tetragonal Al2YLaO6 in #121, +1.5% biaxial strain in the (001) plane by PBE → conduction-band effective mass 0.69 mₑ
HfSe2 (hafnium diselenide), 2D sheet by WC → conduction-band effective mass 0.32 mₑ
trigonal InY2N3 in #164, on the lattice of Sc2InN3 by LDA (remark: doubtful: the gap is so narrow that the bands may be inverted) → conduction-band effective mass 0.16 mₑ
trigonal SnRbCsF6 in #156 by PBEsol → conduction-band effective mass 0.66 mₑ
tetragonal InSi2VO8 in #119 by mBJ (remark: doubtful) → conduction-band effective mass 4.21 mₑ
tetragonal Hf2SrBaO6 in #123, +1% biaxial strain in the (100) plane by PBEsol → conduction-band effective mass 0.46 mₑ
tetragonal HgLi6O4 in #137 by PBE → conduction-band effective mass 0.54 mₑ
monoclinic ZrHfF8 in #3 by PBE+D3(BJ) (remark: doubtful) → conduction-band effective mass 4.85 mₑ
orthorhombic GeSnO3 in #38 by PBE → conduction-band effective mass 0.36 mₑ
monoclinic HgInAsS3 in #9, +1.5% biaxial strain in the (001) plane by PBEsol (remark: doubtful) → conduction-band effective mass 0.46 mₑ
CdCu3SnSiO8 in R3m by PBEsol (remark: doubtful: the gap is so narrow that the bands may be inverted) → conduction-band effective mass 1.49 mₑ
LiInO2 in I41/amd by PBEsol → conduction-band effective mass 0.29 mₑ
GeSiO4 in Cc, on the lattice of SnSiO4 by r2SCAN → conduction-band effective mass 0.52 mₑ
orthorhombic GeC2O6 in #21 by PBE → conduction-band effective mass 0.75 mₑ
high quartz (silica), +1.5% shear strain between [1-100] and [11-20] by PBE+D3(BJ) → conduction-band effective mass 0.53 mₑ [experiment: SiO2 (amorphous): electron mass 0.5 m_e (film, tunnelling effective mass, thermally grown thin oxide, Fowler-Nordheim tunnelling)]
monoclinic Ge4SSe2Te in #8 by GLLB-SC → conduction-band effective mass 0.25 mₑ
monoclinic GeSi3O8 in #10, +1% biaxial strain in the (001) plane by PBEsol → conduction-band effective mass 0.44 mₑ
rutile titanium dioxide by mBJ (remark: doubtful) → conduction-band effective mass 0.85 mₑ [experiment: TiO2 (anatase, I41/amd): electron mass 1 m_e (smallest effective mass, slightly oxygen-deficient)]
tetragonal KGe2Br5 in #140 by SCAN (remark: doubtful) → conduction-band effective mass 0.37 mₑ
K2ZrO3 in Pnma by LDA → conduction-band effective mass 0.52 mₑ
tetragonal TaScSr2O6 in #123 by PBE (remark: doubtful) → conduction-band effective mass 0.44 mₑ
Y2TaNbO8 in C2 by PBEsol → conduction-band effective mass 2.59 mₑ
rhombohedral Zn2Mg3O5 in #166, +3% uniaxial strain along [0001] by PBE → conduction-band effective mass 0.29 mₑ
trigonal AsSbCl3I3 in #143 by RPBE+D3 (remark: doubtful) → conduction-band effective mass 0.76 mₑ